Compound; Symmetry; Case; Method; Remark; Mean electron mass [electron masses]
magnesium beryllium selenide (MgBeSe2); R-3m, No. 166; -; LDA (VWN); -; 0.31
barium tin titanium oxide (Ba2SnTiO6); P4/mmm, No. 123; +3% shear strain between [100] and [001]; optB88-vdW; -; 0.37
nickel hafnium oxide (NiHfO3); R3c, No. 161; -; DFT-PBEsol; doubtful; 4.73
ordered Cd0.5Zn0.5Te; R3m, No. 160; -; DFT-PBEsol; -; 0.05
GaAlO3; R3m; +1.6% biaxial strain in the (11-20) plane; DFT-PBE; -; 0.28
Ge2Si; I-4m2; +2% biaxial strain in the (110) plane, other dimensions held; rev-vdW-DF2; doubtful: the gap is so narrow that the bands may be inverted; 0.02
Ag5Ti2F13; C2/m; +1.5% biaxial strain in the (001) plane; DFT-PBEsol; -; 0.84
ordered W0.75Mo0.25S0.25Se1.75; P3m1, No. 156; +1% biaxial strain in the (0001) plane; rev-vdW-DF2; -; 0.48
Al7Ga2P3As6; Cm, No. 8; -3% uniaxial strain along [100]; DFT (LDA); -; 0.34
ordered In0.5Ga0.5S0.25Se0.75; P3m1, No. 156; -; DFT (LDA); -; 0.08
Ge2SSe; P21/m; -0.8% uniaxial strain along [100]; DFT-PBE; -; 0.24
ordered Mg0.25Cd0.125Zn0.625O; Cm, No. 8; -1% biaxial strain in the (001) plane; DFT-PBEsol; -; 0.18
Sb2S3 (antimony trisulfide); -; 2D form; DFT (LDA); -; 0.20
ordered W0.25Mo0.75O3; Pm, No. 6; +0.75% biaxial strain in the (001) plane; rev-vdW-DF2; -; 0.98
ZnGeP2; I-42d; on the lattice of CdGeP2; DFT-PBE; -; 0.06
ZrTi2GeO8; P2, No. 3; -; GLLB-SC; -; 1.62